First-principles data

B3LYP-D4/C-PCM predicts that the first intermediate in the aqueous cleavage of the Si-Si bond of SiF-Si across the dimer of a nine-atom cage cut from Si(100) and capped with H (a cluster model of silicon) by HF2⁻ (3 further explicit waters, etchant at 1 mol/L, associative path; at this point: adduct) has a Si-Si distance (bond to the leaving group) of 2.384 Å.

B3LYP-D4/C-PCM gives the second transition state in the aqueous oxidation of the Si-Si bond of Si(SiH3)(OH)2-SiH3 (a cluster model of silicon) by H2O2 with H3O⁺ (3 further explicit waters, etchant at 1 mol/L, its parts already together, multistep oxidation; at this point: Si-O forms, Si-Si breaks, O-O breaks and 3 H transfers) a Si-Si distance (bond to the leaving group) of 2.453 Å and a magnitude of the imaginary frequency of 320 cm-1.

B3LYP-D4/C-PCM gives the first transition state in the aqueous cleavage of the Si-Si bond of Si(OH)3-SiH3 (a cluster model of silicon) by HF2⁻ (3 further explicit waters, etchant at 1 mol/L, associative path; at this point: Si-F forms) a Si-Si distance (bond to the leaving group) of 2.334 Å, a magnitude of the imaginary frequency of 107 cm-1, a Si-F distance (forming bond) of 2.298 Å and an angle between the forming bond and the bond to the leaving group of 76 degrees.

B3LYP-D4/C-PCM predicts that the first transition state in the aqueous oxidation of the Si-Si bond of Si(SiH3)2(OH)-SiH3 (a cluster model of silicon) by H2O2 (2 further explicit waters, etchant at 1 mol/L, multistep oxidation; at this point: Si-O forms and 2 H transfers) has a Si-Si distance (bond to the leaving group) of 2.368 Å, a magnitude of the imaginary frequency of 375 cm-1, a Si-O distance (forming bond) of 1.875 Å and an angle between the forming bond and the bond to the leaving group of 85 degrees.

B3LYP-D4/C-PCM gives the first intermediate in the aqueous cleavage of the Si-Si bond of Si(OH)3-SiH3 (a cluster model of silicon) by OH⁻ with N(CH3)4⁺ (3 further explicit waters, etchant at 1 mol/L, its parts already together, associative path; at this point: adduct) a Si-Si distance (bond to the leaving group) of 2.376 Å.

B3LYP-D4/C-PCM gives the second intermediate in the aqueous cleavage of the Si-Si bond of Si(SiH3)(CH3)(OH)-SiH3 (a cluster model of silicon with carbon) by HF2⁻ (3 further explicit waters, etchant at 1 mol/L, associative path; at this point: with the bond broken and a new group on the center) a Si-Si distance (bond to the leaving group) of 4.136 Å, a Si-F distance (new bond) of 1.643 Å and an angle between the new bond and the bond to the leaving group of 102 degrees.

B3LYP-D4/C-PCM gives the second transition state in the aqueous cleavage of the Si-Si bond of Si(SiH3)2(OH)-SiH3 (a cluster model of silicon) by HF2⁻ (2 further explicit waters, etchant at 1 mol/L, associative path; at this point: Si-Si breaks) a Si-Si distance (bond to the leaving group) of 3.751 Å and a magnitude of the imaginary frequency of 49 cm-1.

B3LYP-D4/C-PCM gives SiH2(OH)-SiH2SiH3 in an aqueous medium (prior to attack on the bond marked by the dash) a Si-Si distance (bond to the leaving group) of 2.351 Å.

B3LYP-D4/C-PCM predicts that the transition state in the aqueous cleavage of the Si-Si bond of SiH2(SiH3)-SiH3 (a cluster model of silicon) by water (helped by HF) (3 further explicit waters, etchant at 1 mol/L, direct path with no adduct; at this point: Si-O forms, Si-Si breaks and 4 H transfers) has a Si-Si distance (bond to the leaving group) of 3.305 Å, a magnitude of the imaginary frequency of 388 cm-1, a Si-O distance (forming bond) of 1.720 Å and an angle between the forming bond and the bond to the leaving group of 173 degrees.

B3LYP-D4/C-PCM predicts that the third transition state in the aqueous cleavage of the Si-Si bond of SiH(SiH3)2-SiH3 (a cluster model of silicon) by OH⁻ with N(CH3)4⁺ (3 further explicit waters, etchant at 1 mol/L, its parts already together, associative path; at this point: H transfer) has a Si-Si distance (bond to the leaving group) of 4.040 Å and a magnitude of the imaginary frequency of 867 cm-1.

B3LYP-D4/C-PCM gives the second transition state in the aqueous oxidation of the Si-Si bond of Si(OH)2-Si on an edge of a ten-atom cage cut from silicon and capped with H, as on a (100) face (a cluster model of silicon) by HO2⁻ (3 further explicit waters, etchant at 1 mol/L, multistep oxidation; at this point: Si-O forms, Si-Si breaks, O-O breaks and H transfer) a Si-Si distance (bond to the leaving group) of 2.569 Å and a magnitude of the imaginary frequency of 258 cm-1.

B3LYP-D4/C-PCM gives the first transition state in the aqueous oxidation of the Si-Si bond of SiHF-Si on an edge of a ten-atom cage cut from silicon and capped with H, as on a (100) face (a cluster model of silicon) by peracetic acid (3 further explicit waters, etchant at 1 mol/L, multistep oxidation; at this point: Si-O forms and H transfer) a Si-Si distance (bond to the leaving group) of 2.356 Å, a magnitude of the imaginary frequency of 446 cm-1, a Si-O distance (forming bond) of 2.243 Å and an angle between the forming bond and the bond to the leaving group of 82 degrees.

B3LYP-D4/C-PCM predicts that the third transition state in the aqueous cleavage of the Si-Si bond of Si(SiH3)2(OH)-SiH3 (a cluster model of silicon) by F⁻ (6 further explicit waters, etchant at 1 mol/L, associative path; at this point: H transfer) has a Si-Si distance (bond to the leaving group) of 4.103 Å and a magnitude of the imaginary frequency of 475 cm-1.

B3LYP-D4/C-PCM predicts that the second transition state in the aqueous cleavage of the Si-Si bond of SiH2(OH)-SiH2BH3⁻ (a cluster model of boron-doped silicon) by HF2⁻ (3 further explicit waters, etchant at 1 mol/L, associative path; at this point: Si-Si breaks and 2 H transfers) (remark: continuum solvation is poor at so high a charge) has a Si-Si distance (bond to the leaving group) of 2.895 Å and a magnitude of the imaginary frequency of 369 cm-1.

B3LYP-D4/C-PCM predicts that the transition state in the aqueous cleavage of the Si-Si bond of SiH3-SiH3 (a cluster model of silicon) by HCl (3 further explicit waters, etchant at 1 mol/L, its parts already together, direct path with no adduct; at this point: Si-Cl forms, Si-Si breaks and H transfer) has a Si-Si distance (bond to the leaving group) of 3.090 Å, a magnitude of the imaginary frequency of 91 cm-1, a Si-Cl distance (forming bond) of 2.174 Å and an angle between the forming bond and the bond to the leaving group of 167 degrees.

ωB97X-D3(BJ) predicts that the gas-phase conversion of SiH2I2 to SiH3SiH2I via silylation by Si2H6 with release of SiH3I has a Si-Si distance (new bond in the first product) of 2.32 Å, a Si-Si Mayer bond order (new bond in the first product) of 0.94, a Hirshfeld charge on the Si at the reaction site in the first product of 0.19 e, a Si-I distance (new bond in the second product) of 2.42 Å, a Si-I Mayer bond order (new bond in the second product) of 1.14 and a Hirshfeld charge on the Si in the second product of 0.28 e.

B3LYP-D4/C-PCM predicts that the fourth transition state in the aqueous oxidation of the Si-Si bond of SiHF2-SiH3 (a cluster model of silicon) by HO2⁻ (3 further explicit waters, etchant at 1 mol/L, multistep oxidation; at this point: Si-O forms, Si-Si breaks and O-O breaks) has a Si-Si distance (bond to the leaving group) of 2.464 Å and a magnitude of the imaginary frequency of 354 cm-1.

B3LYP-D4/C-PCM gives the intermediate in the aqueous oxidation of the Si-Si bond of SiH2(OH)-SiF3 (a cluster model of silicon) by HO2⁻ (3 further explicit waters, etchant at 1 mol/L, multistep oxidation; at this point: with the bond whole) a Si-Si distance (bond to the leaving group) of 2.362 Å.

B3LYP-D4/C-PCM gives the second transition state in the aqueous oxidation of the Si-Si bond of Si(OH)-Si under the dimer of a nine-atom cage cut from Si(100) and capped with H (a cluster model of silicon) by HO2⁻ (3 further explicit waters, etchant at 1 mol/L, multistep oxidation; at this point: Si-O forms, Si-Si breaks, O-O breaks and H transfer) a Si-Si distance (bond to the leaving group) of 2.565 Å and a magnitude of the imaginary frequency of 386 cm-1.

B3LYP-D4/C-PCM gives the first intermediate in the aqueous cleavage of the Si-Si bond of Si(OH)-Si across the dimer of a nine-atom cage cut from Si(100) and capped with H (a cluster model of silicon) by HF2⁻ (3 further explicit waters, etchant at 1 mol/L, associative path; at this point: adduct) a Si-Si distance (bond to the leaving group) of 2.385 Å, a Si-F distance (new bond) of 1.877 Å and an angle between the new bond and the bond to the leaving group of 86 degrees.

B3LYP-D4/C-PCM gives the first transition state in the aqueous oxidation of the Si-Si bond of Si(OH)F-Si on an edge of a ten-atom cage cut from silicon and capped with H, as on a (100) face (a cluster model of silicon) by H2O2 (3 further explicit waters, etchant at 1 mol/L, multistep oxidation; at this point: Si-O forms and H transfer) a Si-Si distance (bond to the leaving group) of 2.363 Å, a magnitude of the imaginary frequency of 489 cm-1, a Si-O distance (forming bond) of 1.999 Å and an angle between the forming bond and the bond to the leaving group of 86 degrees.

B3LYP-D4/C-PCM gives the first transition state in the aqueous cleavage of the Si-Si bond of Si(SiH3)2(OH)-SiH3 (a cluster model of silicon) by F⁻ with NH4⁺ (3 further explicit waters, etchant at 1 mol/L, its parts already together, associative path; at this point: Si-F forms) a Si-Si distance (bond to the leaving group) of 2.387 Å, a magnitude of the imaginary frequency of 88 cm-1, a Si-F distance (forming bond) of 2.201 Å and an angle between the forming bond and the bond to the leaving group of 180 degrees.